Simulation summary

unmodified AlN (10-10) surface, ordered monolayer of the thiol C7H8S (R-SH → RS* + H*, R = benzyl, H* on a surface anion), 3.24 molecules per nm², 1 per cell | optB88-vdW on rev-vdW-DF2 geometries (remark: this kind of calculation missed its lab check; such changes were mostly too negative) | ΔΦ (vacuum level shift, no band bending) -0.73 eV
Cu(100) (clean surface), surface Cu atom (bonded to H and 8 Cu, and to Si of the adsorbate; 0.1 Å above the adsorbate-free surface's top heavy atom; one of 4 alike) beside reacted Si2H6 (split into 2 × SiH3 (on Cu)), coverage 0.99 per nm² | r2SCAN on r2SCAN+rVV10 geometries (remark: other products may be lower) | initial-state Bader charge of Cu (no core hole) 0.07 e | net Bader charge of the core-ionized copper atom, core-hole charge included 0.56 e
amorphous InGaO_x (In/Ga = 1/5), O atom (bonded to 3 Ga at 1.84 to 1.89 Å) (the lower in coupling of 2 such), defect-free, quenched sample 8 | LAK on r2SCAN geometries (remark: such values missed their lab check; a learned potential made the glass) | oxygen-17 quadrupolar coupling C_Q 4.27 MHz
F-terminated Si(100)-(2×1) (one F per dimer atom), F atom (bonded to Si of the surface; one of 3 alike) of reacted NF3 (split into N (on Si) and 3 × F (on Si)), coverage 0.85 per nm² | HSE06 ΔSCF on r2SCAN+rVV10 geometries (remark: other products may be lower) | binding energy Eb of the fluorine 1s level with respect to the vacuum level of the surface without adsorbates (calibrated to one measured line) 693.07 eV
c-boron nitride, missing N atom paired with B-site C, charge +1, spin 1/2, about C3v symmetry, nucleus: B with 3 N at 1.52 to 1.54 Å, 2.75 Å from the atom with the most spin, mean of 3 alike | r2SCAN on HSE06 geometries (remark: in a test radical the isotropic part was over 25% off the all-electron value) | a_iso(¹¹B) 40.8 MHz | ¹¹B anisotropic hyperfine constant b (A∥ = a + 2b) 5.36 MHz
amorphous InGaO_x (In/Ga = 2/1), In atom (bonded to 6 O; 2.30 Å from the defect) at an O vacancy (charge +2; the missing O was bonded to 4 In; nearest metals In at 2.3 Å, In at 2.4 Å, In at 2.5 Å, In at 2.8 Å and In at 3.0 Å) | HSE06 on r2SCAN geometries (remark: such values missed their lab check, which had only other elements; a learned potential made the glass) | ¹¹⁵In quadrupolar coupling constant C_Q 259 MHz
(111)-oriented TiN with O on every N site of the next growth layer and H attached to one of every three such O atoms, C atom (bonded to 2 F, and to O and Ti of the surface) of intact adsorbed CF2, coverage 1.08 per nm² | RPBE ΔSCF on r2SCAN+rVV10 geometries (remark: not checked against measurements; an idealized termination; at best metastable, as a reacted form is lower) | EB(C 1s) + Φ(adsorbate-free surface) − EB(C 1s of C bonded to 2 F in gas-phase CF2) -5.90 eV
amorphous InZnO_x (In/Zn = 1/3), O atom (bonded to 4 Zn; 4.00 Å from the defect) at an O vacancy (charge +2; the missing O was bonded to 4 Zn; nearest metals Zn at 1.5 Å, Zn at 1.9 Å, Zn at 2.8 Å, Zn at 2.9 Å and Zn at 3.0 Å) | LAK on r2SCAN geometries (remark: such values missed their lab check; a learned potential made the glass; includes a lasting rearrangement of the glass) | oxygen-17 quadrupolar coupling C_Q -2.86 MHz
Ir(111) (clean), band of the C-H stretch of CH bonded to two C and Ir (the lower in wavenumber of 2 such; one mode per cell) at the reacting site after the step RuCp2 → Ru(C5H5)* + C5H5*, 1.0 nm² cell | rev-vdW-DF2 (remark: not checked against measurements; the product may have lower forms) | infrared intensity I⊥ (per cell, field perpendicular to the surface plane) 0.9 km/mol
MoOCl adsorbed on Si-terminated Mo3Si(110) precovered with 11.8 O per nm², 1.35 nm² cell | rev-vdW-DF2 (remark: the surface itself rearranges; the layer rearranges into a higher form than its reference, and a lower one may exist; the layer has a lower arrangement that the search missed) | Bader charge on the adsorbate (net) -0.72 e | work function change upon adsorption, ΔΦ 0.12 eV | highest harmonic vibrational frequency of the adsorbate 656 1/cm
α-cristobalite SiO2(101) surface with 4.9 single silanol groups per nm², band of the antisymmetric Si-O stretch of O bonded to La and two Si (mixed with the Si-O stretch of O bonded to La and Si; one mode per cell) at the reacting site before the step La-O-H* + Hf(NMe2)4 → La-O-Hf(NMe2)3* + HNMe2 (earlier: LaCp3 binds at O-H and loses Cp as CpH, then H2O replaces the grafted group's Cp with OH, releasing CpH (twice)), 1.6 nm² cell | r2SCAN+rVV10 (remark: not checked against measurements; other bonds also changed, which the equation doesn't show) | infrared intensity I⊥ (per cell, field perpendicular to the surface plane) 330 km/mol
orthorhombic antimony triselenide [Pnma], Se-site P, on the 4c site with 3 Sb neighbours at a mean 2.87 Å | r2SCAN+rVV10 | Q_Bader(P), q = +1 -0.32 e | Q_Bader(P), q = -1 -0.75 e
2H-molybdenum diselenide [P6_3/mmc], Mo-site Rh | HSE (remark: less sure for a partly filled d or f shell) | donor level (0/+) above Ev 0.41 eV | donor ionization energy (0/+) 1.01 eV | acceptor ionization energy (-/0) 0.96 eV | acceptor level (-/0) below Ec 0.45 eV
HCO adsorbed on a (211) rhodium surface already carrying 1.7 acetylacetonate groups per square nanometer, 1.78 nm² cell, acac: acetylacetonate | rev-vdW-DF2 | closest C(ads)–Rh(surf) contact 1.91 angstrom | closest O(ads)–Rh(surf) contact 2.14 angstrom | r(C–H) within the adsorbate 1.12 angstrom | r(C–O) within the adsorbate 1.25 angstrom
ordered Hf0.5Zr0.5O2 [Pc], Hf-site Sr paired with O-site C, polar orthorhombic phase, Hf and Zr in alternate (001) planes, charge -1, spin 1/2, on the O site with 2 Hf and 1 Zr at a mean 2.11 Å, about C1 symmetry, nucleus: O with 2 Hf at 2.16 to 2.46 Å and 2 Zr at 2.18 to 2.19 Å, 2.65 Å from the atom with the most spin | PBEsol on HSE06 geometries | Fermi contact hyperfine coupling a_iso of ¹⁷O -13.0 MHz | ¹⁷O dipolar hyperfine coupling T (A∥ = a_iso + 2T) -4.74 MHz | ¹⁷O nuclear quadrupole coupling e²Qq/h 1.05 MHz | N↑ − N↓ in the atom's Voronoi cell 0.034 electrons
Sn ad-cluster of 6 atoms on Pt(111), lowest form found, unreacted with the surface | RPBE (remark: the same calculation in r2SCAN+rVV10 missed its lab check; a larger cell may hold a lower, longer shape) | energy gain per atom on clustering of isolated adatoms (positive if clustering is favorable) -0.44 eV | E_detach (one atom to an isolated adatom) -1.10 eV | E_bind per atom, free-atom reference (positive = stable) 4.08 eV | fragmentation energy, N → 4 + 2 atoms, both fragments adsorbed -1.36 eV | fragmentation energy, N → 3 + 3 atoms, both fragments adsorbed -1.48 eV
[TaO(H2SiO4)(OH)3(H2O)]²⁻(aq), octahedral, singlet, ligand bound by 1 O, protonated at O ×2; ligand, in any protonation state: silicate | B3LYP-D4/C-PCM with 12 explicit outer waters | mean coordination bond length ⟨Ta–O_lig⟩ 2.016 angstrom | average Ta–O(oxo) bond length 1.790 angstrom | mean Ta–OH bond distance 2.026 angstrom | mean Ta–O(H2O) bond length 2.434 angstrom | no. of H-bonds donated to outer H₂O 3 | number of H-bonds accepted from outer-shell waters 9
gallium(III) nitride, Li in an interstitial position paired with Ga-site Fe, charge 0, Cs symmetry, local vibrational mode: the 4th highest of 6, mostly of atoms other than the defect's Li, in a phonon gap | r²SCAN | fraction of the mode's kinetic energy on an N atom 1.88 Å from the defect's Li (larger fraction of 2 such atoms) 0.40 | mode kinetic energy fraction on N at 1.88 Å from the defect Li atom (lower value of 2 such neighbors) 0.36 | fractional contribution to the mode kinetic energy from a Fe neighbour 2.34 Å away from the Li of the defect 0.03 | fractional contribution to the mode kinetic energy from a Ga neighbour 2.34 Å away from the Li of the defect 0.02
monoclinic HfO2 [P21/c], N on O's site next to Y on Hf's site, charge -1, spin 1/2, on the O site with 4 Hf at a mean 2.20 Å, about C1 symmetry, nucleus: N with 3 Hf at 2.15 to 2.22 Å and 1 Y at 2.45 Å, part of the defect and with the most spin | DD-PBE0 on HSE06 geometries (remark: this charge is never the stable one) | a_iso(¹⁴N) 16.5 MHz | dipolar hyperfine coupling T of ¹⁴N (A∥ = A_iso + 2T) 36.2 MHz | e²Qq/h (¹⁴N) 6.10 MHz | N↑ − N↓ in the atom's Voronoi cell 0.810 electrons
Al2O3 on the cation-terminated (001) face of In0.5Ga0.5As, Ga atom (bonded to 1 O at 1.83 Å and 2 As at 2.45 to 2.47 Å; 3.2 Å from the defect's centre; 0.6 Å into the In0.5Ga0.5As from the interface) at an O vacancy (charge 0; 0.8 Å into the amorphous Al2O3 from the interface) in a stack | r2SCAN ΔSCF on HSE06 geometries (remark: atoms' shifts narrowly missed their lab check; one small model of the interface; the alloy is an ordered stand-in; atoms move off their sites) | EB(Ga 2p, with defect) − EB(Ga 2p, same atom without defect) 0.09 eV
amorphous In-Zn oxide (In:Zn = 1:1), O atom (bonded to 2 In and 2 Zn; 3.00 Å from the defect) at interstitial H (charge -1; as H on metal; nearest metals Zn at 1.6 Å, Zn at 1.6 Å, In at 2.9 Å, In at 2.9 Å and In at 3.2 Å) | LAK on r2SCAN geometries (remark: such values missed their lab check; a learned potential made the glass; usually not the lowest form at this charge; includes a lasting rearrangement of the glass) | oxygen-17 quadrupolar coupling C_Q 2.51 MHz
P at the coincidence interface of Cu(111) with Ta-terminated rock-salt TaN(111), one solute atom per 0.72 nm², matched at 13:9 surface cells, rotated by 13.9°, TaN strained by -2.3% and -2.3% | RPBE (remark: the same calculation in r2SCAN missed its lab check; an idealized interface, with no sites tried inside the TaN; the partner has distorted; the conductor would break within itself first) | change in Griffith work of interfacial separation per solute atom (Rice-Wang, negative if embrittling), solute on the TaN fracture surface -1.62 eV
InGaZnO4 (amorphous, low density, 4.75 g/cm³), O atom (neighbours Zn at 1.85 Å (which has 3 O), Zn at 1.93 Å (4 O), In at 2.04 Å (4 O); 2.91 Å from the defect) at an O vacancy (charge 0; the missing O was bonded to 1 In and 1 Ga; nearest metals In at 1.6 Å, Ga at 1.6 Å, In at 3.2 Å, Zn at 3.6 Å and Ga at 3.8 Å), 1 eV broadening, energy scale calibrated to ZnO's measured peak | LAK with a full core hole on r2SCAN geometries (remark: such values missed their lab check; a learned potential made the glass) | O K-edge XANES onset energy at σ = 0.25 Mb 531.76 eV | absorption-weighted mean photon energy ⟨E⟩ at the O K edge from 528 to 548 eV 538.22 eV | oxygen K-edge absorption peak energy (1st of 3 peaks) 533.8 eV | position of the 2nd of 3 oxygen K-edge absorption peaks 537.4 eV | oxygen K-edge NEXAFS peak position (3rd peak out of 3) 543.4 eV
α-quartz germania, migration of the Mg interstitial, path: the lowest for long-range travel along one line, charge +2 | r²SCAN (remark: a rival form or path lies close; not checked against measurements) | lowest eigenvalue of the saddle-point elastic dipole tensor relative to the orientation-averaged ground state (positive for lattice expansion) -3.1 eV | second-largest eigenvalue of the migration dipole tensor P_sad − ⟨Pgs⟩, ground state averaged over its orientations, positive sign for dilation -1.6 eV | maximum eigenvalue of the elastic dipole difference P_saddle − ⟨Pgs⟩, with ⟨ ⟩ the average over orientations (positive = expansive) 5.2 eV